formula & space group & case & functional & remark & result \\
\hline
ilmenite-type ZnGeO$_{3}$ & R$\bar{3}$, no. 148 & (11$\bar{2}$0) slab, thickness t = 7.5 Å & DFT-LDA & doubtful: it includes the strain energy of another functional's geometry & surface formation energy 1.45 J/m2 \\
SiO$_{2}$ & C2, no. 5 & neutral Si vacancy ($\mathrm{V_{Si}}$) (site 1 of 2), 36 atoms per supercell & GGA-PBEsol & - & net spin magnetic moment per cell 2 μB; highest spin magnetic moment among all atomic sites 0.436 μB \\
HfTi$_{2}$N$_{3}$ & I4/mmm, no. 139 & - & PET-MAD-S 1.6 (machine-learned potential) & - & elastic stiffness constant C$_{44}$ 111.2 GPa; Poisson's ratio (Voigt–Reuss–Hill average) 0.245; aggregate compressional wave velocity V$_{P}$ 7.185 km/s; speed of sound (shear waves, polycrystal) 4.174 km/s; elastic Debye temperature θ$_{D}$ 632.1 K \\
Cu$_{3}$PAs & Pmm2, no. 25 & - & GGA-PBEsol & - & mean atomic volume 15.8 Å3/atom \\